Simulation summary

| Formula | Symmetry | System | Method | Remark | Result |
|---|---|---|---|---|---|
| (111)-oriented germanium in which every top surface atom carries one H atom | - | etch step (*Ge)GeH3 + HF(g) + H2O(g) → *GeH + GeH3F(g) + H2O(g) (HF breaking the last Ge-Ge back bond, with H2O as the proton's relay), periodic slab with a lateral area of 1.25 nm² | r2SCAN+rVV10 | this method missed its lab check on barriers | activation energy from the adsorbed state 1.58 eV; transition-state energy relative to the separated reactants 0.84 eV; Ea,rev (from adsorbed products) 1.23 eV |
| monoclinic hafnium(IV) oxide | - | Nb_Hf-Oᵢ complex, charge 0, spin 1/2, about C1 symmetry, nucleus: Hf with 7 O at 2.05 to 2.26 Å, 3.12 Å from the atom with the most spin | HSE | this charge is never the stable one | spin density integrated over the atom's Voronoi cell -0.008 electrons; d-projected spin magnetization within the atom's PAW sphere -0.007 electrons |
| the reaction (Cp)* → cyclo[CCHCHCHCH]* + H* on Al/Cu-terminated θ-CuAl2(101) | - | - | harmonic transition-state theory on optB88-vdW//rev-vdW-DF2 | the same calculation in rev-vdW-DF2 missed its lab check on barriers | log10 kf(200 °C) in s⁻¹ -1.4; log10 kf(300 °C) in s⁻¹ 1.2; log10 kf(400 °C) in s⁻¹ 3.0; log10 of the reverse reaction rate per site in s⁻¹ at unit coverages and 300 °C 2.9 |
| amorphous In-Ga-Zn-O (In:Ga:Zn = 1:3:2) | - | H atom (neighbours Ga at 1.67 Å (which has 4 O), In at 2.12 Å (4 O); nearest O at 2.55 and 2.66 Å) at an O vacancy holding one H (charge 0; as H on metal; the missing O was bonded to 1 In and 2 Ga; nearest metals Ga at 1.7 Å, In at 2.2 Å, Ga at 2.8 Å, Ga at 2.8 Å and Ga at 3.3 Å) | LAK on r2SCAN geometries | not checked against measurements; a learned potential made the glass; this form is never the stable one in HSE06 | ¹H Fermi contact hyperfine coupling 7.8 MHz; smallest-magnitude principal value of the ¹H hyperfine tensor 5.7 MHz; ¹H hyperfine interaction along the principal axis of second-strongest coupling 5.9 MHz; ¹H HFCC (largest-magnitude principal component) 11.7 MHz |
| BN | F-43m | interstitial Pd | HSE | - | Pd–N nearest-neighbour bond length for charge +3 1.88 angstrom; Pd–B nearest-neighbour bond length for charge +2 1.89 angstrom; Pd–B nearest-neighbour bond length for charge 0 1.87 angstrom; Pd–B nearest-neighbour bond length for charge -2 1.75 angstrom |
| the reaction AlFI2* → AlI2* + F* on Al-terminated D023-ZrAl3(110) | - | - | rev-vdW-DF2 | - | length of the breaking Al-F bond in the transition state 3.25 angstrom; ν_imag of the transition state (magnitude, slab frozen) 70 1/cm; net atomic Bader charges summed over the adsorbate in the transition state -1.57 e; zero-point vibrational energy correction to the forward reaction barrier -0.02 eV |
| low-cristobalite SiO₂(101) carrying 4.9 single (Q³) SiOH groups per 100 Å² | - | reaction O-SiHCl2* + NH3 → O-SiCl2(NH2)* + H2 (co-reactant's ligand exchange; following O-H* + SiHCl3 → O-SiHCl2* + HCl; the grafted Si is bonded to one O of the surface), periodic cell with a 1.63 nm² cross section | transition-state theory on rev-vdW-DF2//r2SCAN+rVV10 | r2SCAN+rVV10 missed its lab check on barriers | log10 of the gas-surface reaction rate per available site (s⁻¹) at a reactant partial pressure of 1 Torr and 100 °C -7.8; log10 of the gas-surface reaction rate per available site (s⁻¹) at a reactant partial pressure of 1 Torr and 200 °C -6.0; log10 of the gas-surface reaction rate per available site (s⁻¹) at a reactant partial pressure of 1 Torr and 300 °C -4.8; log10 of the gas-surface reaction rate per available site (s⁻¹) at a reactant partial pressure of 1 Torr and 400 °C -3.9; lg(k/s⁻¹) for passage over the barrier from the adsorbed state at 100 °C -4.0; lg(k/s⁻¹) for passage over the barrier from the adsorbed state at 200 °C -0.6 |
| amorphous Ga-Zn oxide (Ga:Zn = 1:5) | - | Zn atom (bonded to 4 O; 3.17 Å from the defect) at an O vacancy holding one H (charge -1; as H on metal; the missing O was bonded to 2 Ga and 1 Zn; nearest metals Ga at 1.4 Å, Ga at 1.6 Å, Zn at 1.7 Å, Zn at 3.2 Å and Zn at 3.3 Å) | LAK on r2SCAN geometries | such values missed their lab check; a learned potential made the glass; it may ionize in a larger cell; metals trap two of the electrons, and in HSE06 such forms are almost never as stable as charge +1 | ⁶⁷Zn quadrupolar coupling constant C_Q 16.2 MHz |
| monoclinic zirconium(IV) oxide | P2₁/c | point defect N_O, 3-coordinate O site, mean O–Zr bond length 2.09 Å, spin-only moments 1 μB (charge +4) and 0 μB (charge +3), charge +4 in a higher-lying local minimum | DD-r2SCAN | it has rearranged away from the named sites; one charge is never the lowest (negative U); the spin is unsure | (4+/3+) level relative to the valence band maximum 1.82 eV; (4+/3+) level's depth below the conduction band minimum 4.19 eV |
| the aqueous cleavage of the Si-O bond of SiF3-OSi(OH)3 (a cluster model of SiO2) by OH⁻ | - | 4 further explicit waters, etchant at 1 mol/L, associative path | ωB97M-V/SMD//B3LYP-D4 | this method missed its lab check | electronic part (gas phase) of the Gibbs activation barrier at 25 °C 119.8 kJ/mol; implicit solvation contribution to the free energy barrier at 25 °C -52.7 kJ/mol; zero-point energy contribution to the Gibbs free energy of activation at 25 °C -9.7 kJ/mol; thermal enthalpy contribution to ΔG‡ at 25 °C -6.1 kJ/mol; ΔG‡ − ΔH‡ at 25 °C (entropic term, −TΔS‡) 14.5 kJ/mol |
| β-Si₃N₄(0001) surface terminated with 6.0 NH₂ and 6.0 NH per nm² | - | band of the C-C stretch of CH3 bonded to C (mixed with the N-C stretch of CH3 bonded to N; one mode per cell) at the reacting site after the step N-Hf(NH2)(NEtMe)2* + NH3 → N-Hf(NH2)2(NEtMe)* + HNEtMe (earlier: Hf(NEtMe)4 binds at N-H and loses NEtMe as HNEtMe, then NH3 replaces the grafted group's NEtMe with NH2, releasing HNEtMe), lateral cell size 1.5 nm² | r2SCAN+rVV10 | such values missed their lab check in r2SCAN+rVV10; the product may have lower forms | harmonic vibrational wavenumber ν̃ 1046 1/cm |
| alpha-aluminum(III) oxide | - | point defect Alᵢ, total magnetic moment 0 μB for q = -1 and 1 μB for q = -2, metastable configuration at q = -1 | DD-r2SCAN | a lower electronic state was found; from an extrapolated curve; such values missed their lab check | reorganization energy in charge state -2, from the optimized geometry of charge state -1 2.74 eV; HR factor, q = -2, starting at the q = -1 geometry 49 |
| a-In-W-Zn-O (In:W:Zn = 3:1:2) containing an H_i defect | - | avg. over sites | HSE06 (relaxed in HSE06) | a learned potential made the glass; not checked against measurements; leaves out levels buried in the valence band, so may be too shallow | occupied single-particle defect level vs. conduction band minimum, q = -1, hydroxyl adjacent to two trapped electrons -1.61 eV |
| cluster of 6 Zn atoms on pristine, unpassivated wurtzite ZnO(10-10) | - | most stable configuration found, no reaction with the surface | rev-vdW-DF2 | the same calculation in r2SCAN+rVV10 missed its lab check; a larger cell may hold a lower, longer shape | energy gain per atom on clustering of isolated adatoms (positive if clustering is favorable) 0.01 eV; detachment energy of one atom to an isolated adatom 0.13 eV; E_form per atom (vs. bulk metal) 0.30 eV; mean adsorption energy per atom relative to free atoms (positive = exothermic) 0.80 eV; E_frag (3 + 3 atoms, fragments adsorbed) 0.50 eV |
| gaseous P(NHMe)3 | - | name: tris(methylamino)phosphine | binary-encounter-Bethe (BEB) theory on G0W0 levels//ωB97X-D3(BJ) | not checked against measurements | k_ion (Maxwellian electrons, kBT = 2 eV) 8.6e-16 m³/s; k_ion (Maxwellian electrons, kBT = 3 eV) 5.6e-15 m³/s; k_ion (Maxwellian electrons, kBT = 5 eV) 3.2e-14 m³/s; k_ion (Maxwellian electrons, kBT = 10 eV) 1.5e-13 m³/s |
| a bilayer of boron phosphide on WSSe (Se-W-S from the bottom) sliding from AbA Bc to AbA Ca stacking | - | sites lettered from the bottom, anions in capitals, strained to a common lattice | r2SCAN+rVV10 | not checked against measurements | in-plane lattice constant 3.217 angstrom; biaxial strain imposed on the WSSe (Se-W-S from the bottom) layer -0.62 %; magnitude of the electrostatic potential difference between the vacua on either side of a lone WSSe layer on this lattice 0.722 V; biaxial strain of the boron phosphide layer 0.56 %; interlayer binding energy (in AbA Bc stacking) 19.93 meV/Å² |
| one Si atom on freestanding graphene with a 21.8° 5-7 tilt boundary | - | - | transition-state theory on HSE06-D3(BJ) on r2SCAN+rVV10 geometries | not checked against measurements; bonds of the sheet break open; a lower site may be missing; the atom probably desorbs more easily than it passes; rough, by a factor of ten or more; no tunnelling | log₁₀ of the rate in s⁻¹ of crossing the membrane's permeation barrier from the landing site (T = 25 °C) -61.1; log₁₀ of the rate in s⁻¹ of crossing the membrane's permeation barrier from the landing site (T = 400 °C) -20.4 |
| Ru (ruthenium) | P63/mmc, #194 | off-center F on Ru's site | r²SCAN | - | point-defect relaxation volume from a 216-site supercell calculation 0.5 Å3; distance from the point-defect atom to the closest ruthenium atom 2.15 angstrom; Δr(F), displacement of the defect atom from the site centre 0.73 angstrom; Bader charge of the F defect atom -0.68 e |
| rutile (titanium(IV) oxide) | - | point defect Pt_Ti, charge 0, atom: O with 2 Ti at 1.95 to 1.96 Å and 1 Pt at 1.98 Å, 2.0 Å from the defect | PBEsol ΔSCF on r2SCAN geometries | such values missed their lab check | ΔEB(O 1s) relative to the perfect crystal 0.42 eV |
| Mn substituting for Co at the coincidence interface of B20 CoSi(001) with Ti-terminated TiN(111) | - | 1 solute per 1.15 nm², 6:15 surface unit cell match, twist angle 0°, TiN strain 1.5% and -2.4% | GGA-PBEsol | the same calculation in r2SCAN missed its lab check; an idealized interface, with no sites tried inside the TiN; the interface was relaxed in a higher electronic state; the conductor would break within itself first | Rice-Wang ΔW_sep per solute, solute retained on the cleaved CoSi surface (< 0 embrittling) 0.19 eV |
| O-deficient site (V_O) with added S close to the a-HfO₂/a-InGaZnO₄ interface | - | within non-crystalline HfO₂, 0.0 Å from interface no. 1 | HSE | one site in one model; the defect moves or rebonds away from this site | total spin magnetic moment (q = +6) 0.00 Bohr magnetons; minimum bond length at the S atom (S–O bond), charge state +6 1.492 angstrom; IAO charge of the S atom, charge state +6 1.76 e |
| Si₂CN₄ (silicon carbodiimide nitride) | Aea2 | point defect Bi_C | r²SCAN | - | Bi–N nearest-neighbour bond length for charge -3 2.07 angstrom; Bi displacement from the ideal lattice site, charge state -3 1.02 angstrom |
| Si (elemental silicon) | - | Sb_Si-Te_Si complex, μ_tot(q = +3) = 0 μB, μ_tot(q = +2) = 1 μB | HSE | the pair isn't bound at some charges; such values missed their lab check | reorganization energy in charge state +3, from the optimized geometry of charge state +2 0.24 eV; HR factor, q = +3, starting at the q = +2 geometry 15; effective phonon energy at charge +3, +3/+2 configuration coordinate 15 meV; reorganization energy in charge state +2, from the optimized geometry of charge state +3 0.17 eV; HR factor, q = +2, starting at the q = +3 geometry 16; effective phonon energy at charge +2, +3/+2 configuration coordinate 11 meV |
| substitutional P on Si sites at the (111) twin boundary of MnP-type NiSi | - | solute at the Si site with the most free volume, 1 atom per 1.14 nm² | r²SCAN | not checked against measurements | segregation energy relative to a substitutional site in bulk NiSi (negative = favorable segregation) -0.17 eV |